unsupported (001) nanosheet comprising 3 cationic layers of orthorhombic Pca21-HfO2, polar axis c, with 1 × (F⁻ added on the positive face and O replaced by F on the negative face) per 26 Å² cell
functional: r2SCAN+rVV10
remark: not checked against measurements
tensile surface stress along the 5.01 Å in-plane lattice vector (compression negative): 1.74 N/m
surface stress τ transverse to the 5.01 Å unit-cell edge (τ > 0 tensile): -0.58 N/m
magnitude of the surface shear stress along the 5.01 Å cell edge: 2.57 N/m